Relaxed structures from a DFT study of CH3OH adsorbed on Ir(111) precovered with 1.9 (Cp) per nm²

They can include metastable forms and reference structures, such as a clean host or a free molecule. Learned potentials proposed many of the starting structures, and made any amorphous part.

A slab (C16H19Ir150O), relaxed in rev-vdW-DF2 with the first 100 atoms held:
186
Lattice="13.643 0 0 -6.8215 11.8152 0 0 0 30" pbc="T T F"
Ir 1.364 0.788 6
Ir 4.093 0.788 6
Ir 6.821 0.788 6
Ir 9.55 0.788 6
Ir 12.279 0.788 6
Ir 0 3.151 6
Ir 2.729 3.151 6
Ir 5.457 3.151 6
Ir 8.186 3.151 6
Ir 10.914 3.151 6
Ir -1.364 5.514 6
Ir 1.364 5.514 6
Ir 4.093 5.514 6
Ir 6.822 5.514 6
Ir 9.55 5.514 6
Ir -2.729 7.877 6
Ir 0 7.877 6
Ir 2.729 7.877 6
Ir 5.457 7.877 6
Ir 8.186 7.877 6
Ir -4.093 10.24 6
Ir -1.364 10.24 6
Ir 1.364 10.24 6
Ir 4.093 10.24 6
Ir 6.822 10.24 6
Ir 0 0 8.228
Ir 2.729 0 8.228
Ir 5.457 0 8.228
Ir 8.186 0 8.228
Ir 10.914 0 8.228
Ir -1.364 2.363 8.228
Ir 1.364 2.363 8.228
Ir 4.093 2.363 8.228
Ir 6.822 2.363 8.228
Ir 9.55 2.363 8.228
Ir -2.729 4.726 8.228
Ir 0 4.726 8.228
Ir 2.729 4.726 8.228
Ir 5.457 4.726 8.228
Ir 8.186 4.726 8.228
Ir -4.093 7.089 8.228
Ir -1.364 7.089 8.228
Ir 1.364 7.089 8.228
Ir 4.093 7.089 8.228
Ir 6.821 7.089 8.228
Ir -5.457 9.452 8.228
Ir -2.729 9.452 8.228
Ir 0 9.452 8.228
Ir 2.729 9.452 8.228
Ir 5.457 9.452 8.228
Ir 0 1.575 10.456
Ir 2.729 1.575 10.456
Ir 5.457 1.575 10.456
Ir 8.186 1.575 10.456
Ir 10.914 1.575 10.456
Ir -1.364 3.938 10.456
Ir 1.364 3.938 10.456
Ir 4.093 3.938 10.456
Ir 6.822 3.938 10.456
Ir 9.55 3.938 10.456
Ir -2.729 6.301 10.456
Ir 0 6.301 10.456
Ir 2.729 6.301 10.456
Ir 5.457 6.301 10.456
Ir 8.186 6.301 10.456
Ir -4.093 8.665 10.456
Ir -1.364 8.665 10.456
Ir 1.364 8.665 10.456
Ir 4.093 8.665 10.456
Ir 6.821 8.665 10.456
Ir -5.457 11.027 10.456
Ir -2.729 11.027 10.456
Ir 0 11.027 10.456
Ir 2.729 11.027 10.456
Ir 5.457 11.027 10.456
Ir 1.364 0.788 12.684
Ir 4.093 0.788 12.684
Ir 6.821 0.788 12.684
Ir 9.55 0.788 12.684
Ir 12.279 0.788 12.684
Ir 0 3.151 12.684
Ir 2.729 3.151 12.684
Ir 5.457 3.151 12.684
Ir 8.186 3.151 12.684
Ir 10.914 3.151 12.684
Ir -1.364 5.514 12.684
Ir 1.364 5.514 12.684
Ir 4.093 5.514 12.684
Ir 6.822 5.514 12.684
Ir 9.55 5.514 12.684
Ir -2.729 7.877 12.684
Ir 0 7.877 12.684
Ir 2.729 7.877 12.684
Ir 5.457 7.877 12.684
Ir 8.186 7.877 12.684
Ir -4.093 10.24 12.684
Ir -1.364 10.24 12.684
Ir 1.364 10.24 12.684
Ir 4.093 10.24 12.684
Ir 6.822 10.24 12.684
Ir 5.456 0.012 14.909
Ir 8.187 0.011 14.902
Ir 10.915 -0.001 14.902
Ir 4.108 2.349 14.917
Ir 9.541 2.349 14.926
Ir 1.369 2.364 14.886
Ir 6.822 2.361 14.909
Ir 12.274 2.358 14.906
Ir -2.73 4.728 14.89
Ir 0.002 4.745 14.907
Ir 2.729 4.735 14.902
Ir 5.461 4.722 14.902
Ir 8.179 4.723 14.9
Ir -4.088 7.108 14.916
Ir -1.352 7.083 14.9
Ir 1.362 7.092 14.912
Ir 4.089 7.086 14.904
Ir 6.825 7.093 14.902
Ir -2.739 9.446 14.908
Ir 0.012 9.447 14.909
Ir 2.713 9.444 14.912
Ir 5.464 9.445 14.898
Ir -5.453 9.451 14.913
Ir -6.803 11.806 14.915
Ir -4.1 11.807 14.9
Ir -1.376 8.671 17.038
Ir -2.718 11.031 17.043
Ir -0.004 11.013 17.041
Ir 0.011 1.589 17.073
Ir 2.706 1.593 17.069
Ir 10.925 1.585 17.109
Ir -1.373 3.937 17.077
Ir 1.359 3.903 17.053
Ir 4.068 3.95 17.054
Ir 6.817 3.97 17.142
Ir 9.581 3.962 17.056
Ir -2.73 6.278 17.066
Ir 2.756 6.285 17.148
Ir 5.456 6.3 17.072
Ir 8.19 6.274 17.059
Ir 4.116 8.679 17.056
Ir 2.745 11.031 17.067
Ir 5.437 11.036 17.057
Ir 6.794 8.65 17.15
Ir 5.426 1.572 17.275
Ir 8.2 1.572 17.259
Ir -0.017 6.278 17.273
Ir -4.075 8.636 17.273
Ir 1.374 8.692 17.275
Ir -5.471 11.054 17.28
C 6.808 3.386 19.19
C 2.243 6.585 19.192
C 7.322 8.937 19.195
H 11.163 0.341 19.34
C 6.083 1.103 19.315
C 7.573 1.116 19.309
C 5.629 2.467 19.271
C 7.999 2.487 19.263
C 0.864 6.01 19.271
C -0.105 7.073 19.313
C 2.044 8.066 19.27
C 0.637 8.366 19.312
C 8.702 8.363 19.27
C -3.973 9.427 19.311
C 7.523 10.418 19.278
C -4.714 10.719 19.315
O 10.95 1.288 19.52
H 8.96 2.829 19.648
H 4.672 2.801 19.674
H 0.686 5.01 19.669
H 8.883 7.363 19.669
H 2.817 8.723 19.673
H 6.757 11.071 19.698
H 5.519 0.281 19.759
H 8.162 0.311 19.75
H -0.648 1.722 19.784
H 6.803 4.278 19.828
H 3.016 6.142 19.832
H -1.098 6.979 19.753
H 6.554 8.492 19.839
H -2.978 9.337 19.751
H 0.214 9.268 19.757
H -4.293 11.624 19.756
C 12.019 1.893 20.273
H 11.823 2.973 20.282
H 12.02 1.497 21.301

A slab (C16H19Ir150O), relaxed in rev-vdW-DF2 with the first 100 atoms held:
186
Lattice="13.643 0 0 -6.8215 11.8152 0 0 0 30" pbc="T T F"
Ir 1.364 0.788 6
Ir 4.093 0.788 6
Ir 6.821 0.788 6
Ir 9.55 0.788 6
Ir 12.279 0.788 6
Ir 0 3.151 6
Ir 2.729 3.151 6
Ir 5.457 3.151 6
Ir 8.186 3.151 6
Ir 10.914 3.151 6
Ir -1.364 5.514 6
Ir 1.364 5.514 6
Ir 4.093 5.514 6
Ir 6.822 5.514 6
Ir 9.55 5.514 6
Ir -2.729 7.877 6
Ir 0 7.877 6
Ir 2.729 7.877 6
Ir 5.457 7.877 6
Ir 8.186 7.877 6
Ir -4.093 10.24 6
Ir -1.364 10.24 6
Ir 1.364 10.24 6
Ir 4.093 10.24 6
Ir 6.822 10.24 6
Ir 0 0 8.228
Ir 2.729 0 8.228
Ir 5.457 0 8.228
Ir 8.186 0 8.228
Ir 10.914 0 8.228
Ir -1.364 2.363 8.228
Ir 1.364 2.363 8.228
Ir 4.093 2.363 8.228
Ir 6.822 2.363 8.228
Ir 9.55 2.363 8.228
Ir -2.729 4.726 8.228
Ir 0 4.726 8.228
Ir 2.729 4.726 8.228
Ir 5.457 4.726 8.228
Ir 8.186 4.726 8.228
Ir -4.093 7.089 8.228
Ir -1.364 7.089 8.228
Ir 1.364 7.089 8.228
Ir 4.093 7.089 8.228
Ir 6.821 7.089 8.228
Ir -5.457 9.452 8.228
Ir -2.729 9.452 8.228
Ir 0 9.452 8.228
Ir 2.729 9.452 8.228
Ir 5.457 9.452 8.228
Ir 0 1.575 10.456
Ir 2.729 1.575 10.456
Ir 5.457 1.575 10.456
Ir 8.186 1.575 10.456
Ir 10.914 1.575 10.456
Ir -1.364 3.938 10.456
Ir 1.364 3.938 10.456
Ir 4.093 3.938 10.456
Ir 6.822 3.938 10.456
Ir 9.55 3.938 10.456
Ir -2.729 6.301 10.456
Ir 0 6.301 10.456
Ir 2.729 6.301 10.456
Ir 5.457 6.301 10.456
Ir 8.186 6.301 10.456
Ir -4.093 8.665 10.456
Ir -1.364 8.665 10.456
Ir 1.364 8.665 10.456
Ir 4.093 8.665 10.456
Ir 6.821 8.665 10.456
Ir -5.457 11.027 10.456
Ir -2.729 11.027 10.456
Ir 0 11.027 10.456
Ir 2.729 11.027 10.456
Ir 5.457 11.027 10.456
Ir 1.364 0.788 12.684
Ir 4.093 0.788 12.684
Ir 6.821 0.788 12.684
Ir 9.55 0.788 12.684
Ir 12.279 0.788 12.684
Ir 0 3.151 12.684
Ir 2.729 3.151 12.684
Ir 5.457 3.151 12.684
Ir 8.186 3.151 12.684
Ir 10.914 3.151 12.684
Ir -1.364 5.514 12.684
Ir 1.364 5.514 12.684
Ir 4.093 5.514 12.684
Ir 6.822 5.514 12.684
Ir 9.55 5.514 12.684
Ir -2.729 7.877 12.684
Ir 0 7.877 12.684
Ir 2.729 7.877 12.684
Ir 5.457 7.877 12.684
Ir 8.186 7.877 12.684
Ir -4.093 10.24 12.684
Ir -1.364 10.24 12.684
Ir 1.364 10.24 12.684
Ir 4.093 10.24 12.684
Ir 6.822 10.24 12.684
Ir 5.455 0.011 14.909
Ir 8.183 0.012 14.897
Ir 4.107 2.349 14.919
Ir -1.363 2.363 14.892
Ir 1.368 2.363 14.893
Ir 6.821 2.36 14.913
Ir 9.534 2.351 14.911
Ir -2.73 4.728 14.892
Ir 0 4.745 14.912
Ir 2.728 4.735 14.904
Ir 5.461 4.722 14.902
Ir 8.179 4.722 14.905
Ir -4.088 7.107 14.918
Ir -1.353 7.083 14.901
Ir 1.362 7.092 14.913
Ir 4.089 7.087 14.903
Ir 6.825 7.094 14.903
Ir -2.74 9.445 14.91
Ir 0.012 9.447 14.91
Ir 2.712 9.446 14.917
Ir 5.463 9.448 14.905
Ir -5.453 9.451 14.913
Ir -6.801 11.807 14.91
Ir -4.1 11.808 14.9
Ir 4.092 11.812 14.893
Ir -1.376 8.671 17.041
Ir -2.719 11.033 17.044
Ir -0.002 11.015 17.041
Ir -0.005 1.592 17.078
Ir 2.707 1.592 17.071
Ir 10.93 1.576 17.077
Ir -1.377 3.924 17.081
Ir 1.359 3.904 17.055
Ir 4.069 3.95 17.056
Ir 6.819 3.967 17.148
Ir 9.584 3.951 17.056
Ir -2.73 6.278 17.066
Ir 2.756 6.286 17.149
Ir 5.456 6.3 17.072
Ir 8.19 6.274 17.061
Ir 6.793 8.649 17.148
Ir 4.113 8.678 17.058
Ir 2.748 11.043 17.066
Ir 5.433 11.049 17.055
Ir 5.429 1.572 17.274
Ir 8.216 1.577 17.269
Ir -0.017 6.278 17.268
Ir -4.078 8.639 17.276
Ir 1.373 8.694 17.273
Ir -5.471 11.055 17.269
C 6.815 3.372 19.195
C 2.242 6.588 19.194
C 7.304 8.944 19.195
C 6.092 1.089 19.315
C 7.582 1.099 19.317
C 5.636 2.453 19.274
C 8.006 2.472 19.274
C 0.865 6.01 19.272
C -0.104 7.072 19.312
C 2.044 8.069 19.278
C 0.637 8.364 19.314
C 8.684 8.372 19.275
C -3.994 9.437 19.315
C 7.499 10.425 19.273
C -4.739 10.728 19.314
H 3.95 10.897 19.348
H 8.172 0.287 19.747
H 4.68 2.785 19.681
H 8.961 2.824 19.668
H 0.685 5.01 19.669
H 8.866 7.374 19.677
H 2.802 8.731 19.7
H 6.728 11.082 19.677
H 5.526 0.266 19.755
H 6.808 4.263 19.836
H 3.016 6.144 19.832
H -1.097 6.975 19.752
H 6.53 8.502 19.834
H 0.218 9.267 19.761
H -3.002 9.351 19.76
H -4.322 11.634 19.754
H 10.848 1.232 19.944
O 3.653 11.008 20.285
C 10.93 0.465 20.738
H 11.984 0.431 21.07
H 10.303 0.759 21.592

A slab (C16H19Ir150O), relaxed in rev-vdW-DF2 with the first 100 atoms held:
186
Lattice="13.643 0 0 -6.8215 11.8152 0 0 0 30" pbc="T T F"
Ir 1.364 0.788 6
Ir 4.093 0.788 6
Ir 6.821 0.788 6
Ir 9.55 0.788 6
Ir 12.279 0.788 6
Ir 0 3.151 6
Ir 2.729 3.151 6
Ir 5.457 3.151 6
Ir 8.186 3.151 6
Ir 10.914 3.151 6
Ir -1.364 5.514 6
Ir 1.364 5.514 6
Ir 4.093 5.514 6
Ir 6.822 5.514 6
Ir 9.55 5.514 6
Ir -2.729 7.877 6
Ir 0 7.877 6
Ir 2.729 7.877 6
Ir 5.457 7.877 6
Ir 8.186 7.877 6
Ir -4.093 10.24 6
Ir -1.364 10.24 6
Ir 1.364 10.24 6
Ir 4.093 10.24 6
Ir 6.822 10.24 6
Ir 0 0 8.228
Ir 2.729 0 8.228
Ir 5.457 0 8.228
Ir 8.186 0 8.228
Ir 10.914 0 8.228
Ir -1.364 2.363 8.228
Ir 1.364 2.363 8.228
Ir 4.093 2.363 8.228
Ir 6.822 2.363 8.228
Ir 9.55 2.363 8.228
Ir -2.729 4.726 8.228
Ir 0 4.726 8.228
Ir 2.729 4.726 8.228
Ir 5.457 4.726 8.228
Ir 8.186 4.726 8.228
Ir -4.093 7.089 8.228
Ir -1.364 7.089 8.228
Ir 1.364 7.089 8.228
Ir 4.093 7.089 8.228
Ir 6.821 7.089 8.228
Ir -5.457 9.452 8.228
Ir -2.729 9.452 8.228
Ir 0 9.452 8.228
Ir 2.729 9.452 8.228
Ir 5.457 9.452 8.228
Ir 0 1.575 10.456
Ir 2.729 1.575 10.456
Ir 5.457 1.575 10.456
Ir 8.186 1.575 10.456
Ir 10.914 1.575 10.456
Ir -1.364 3.938 10.456
Ir 1.364 3.938 10.456
Ir 4.093 3.938 10.456
Ir 6.822 3.938 10.456
Ir 9.55 3.938 10.456
Ir -2.729 6.301 10.456
Ir 0 6.301 10.456
Ir 2.729 6.301 10.456
Ir 5.457 6.301 10.456
Ir 8.186 6.301 10.456
Ir -4.093 8.665 10.456
Ir -1.364 8.665 10.456
Ir 1.364 8.665 10.456
Ir 4.093 8.665 10.456
Ir 6.821 8.665 10.456
Ir -5.457 11.027 10.456
Ir -2.729 11.027 10.456
Ir 0 11.027 10.456
Ir 2.729 11.027 10.456
Ir 5.457 11.027 10.456
Ir 1.364 0.788 12.684
Ir 4.093 0.788 12.684
Ir 6.821 0.788 12.684
Ir 9.55 0.788 12.684
Ir 12.279 0.788 12.684
Ir 0 3.151 12.684
Ir 2.729 3.151 12.684
Ir 5.457 3.151 12.684
Ir 8.186 3.151 12.684
Ir 10.914 3.151 12.684
Ir -1.364 5.514 12.684
Ir 1.364 5.514 12.684
Ir 4.093 5.514 12.684
Ir 6.822 5.514 12.684
Ir 9.55 5.514 12.684
Ir -2.729 7.877 12.684
Ir 0 7.877 12.684
Ir 2.729 7.877 12.684
Ir 5.457 7.877 12.684
Ir 8.186 7.877 12.684
Ir -4.093 10.24 12.684
Ir -1.364 10.24 12.684
Ir 1.364 10.24 12.684
Ir 4.093 10.24 12.684
Ir 6.822 10.24 12.684
Ir 2.726 0.002 14.927
Ir 5.464 0.004 14.931
Ir 1.39 2.345 14.911
Ir -1.359 2.36 14.89
Ir 4.09 2.362 14.914
Ir 6.811 2.35 14.9
Ir 9.546 2.362 14.901
Ir 0.006 4.728 14.892
Ir 2.743 4.714 14.907
Ir 5.444 4.719 14.908
Ir 8.187 4.728 14.913
Ir 10.906 4.728 14.902
Ir -4.09 7.116 14.908
Ir -1.363 7.105 14.895
Ir 1.366 7.106 14.913
Ir 4.094 7.089 14.88
Ir 6.825 7.104 14.901
Ir -2.731 9.446 14.928
Ir 2.712 9.448 14.91
Ir 5.471 9.441 14.915
Ir -5.455 9.45 14.915
Ir 0 9.455 14.916
Ir -6.803 11.808 14.9
Ir 1.343 11.799 14.901
Ir 4.089 11.808 14.891
Ir 1.327 3.952 17.043
Ir 6.846 3.955 17.049
Ir 8.184 6.276 17.044
Ir -2.728 11.028 17.032
Ir 2.76 11.055 17.046
Ir 5.423 11.055 17.05
Ir -0.03 1.579 17.067
Ir 5.481 1.595 17.142
Ir 8.197 1.589 17.068
Ir 10.924 1.572 17.081
Ir -1.359 3.933 17.071
Ir 9.55 3.949 17.115
Ir -2.714 6.288 17.066
Ir -0.006 6.257 17.054
Ir 2.743 6.313 17.064
Ir 5.439 6.313 17.068
Ir -1.365 8.637 17.139
Ir 4.09 8.643 17.064
Ir -5.483 11.041 17.142
Ir 2.707 1.58 17.278
Ir 4.099 3.984 17.276
Ir -4.088 8.646 17.278
Ir 1.393 8.632 17.278
Ir 6.773 8.657 17.277
Ir 0.011 11.044 17.273
C 4.974 1.898 19.193
C -0.851 8.923 19.19
C -5.499 10.454 19.193
C 3.592 1.327 19.27
C 2.626 2.394 19.31
C 4.779 3.378 19.274
C 3.374 3.683 19.314
C 7.404 8.174 19.316
C 8.893 8.175 19.312
C 0.528 8.351 19.275
C 1.495 9.414 19.315
C -4.312 9.545 19.27
C 6.961 9.541 19.275
C -0.652 10.406 19.265
C 0.755 10.706 19.308
H 9.55 2.736 19.38
O 9.509 3.716 19.466
H 3.403 0.343 19.698
H 5.558 4.033 19.669
H 2.952 4.59 19.747
H 0.707 7.35 19.671
H 6.832 7.352 19.748
H 2.492 9.327 19.748
H -3.365 9.876 19.696
H 6.004 9.884 19.671
H -1.41 11.063 19.692
H 5.745 1.466 19.845
H 1.632 2.31 19.752
H -2.058 3.764 19.828
H -4.18 7.36 19.759
H -1.611 8.475 19.844
H -5.513 11.337 19.845
H 1.178 11.609 19.751
H -2.976 5.264 20.141
C 10.644 4.171 20.234
H 10.511 3.879 21.287
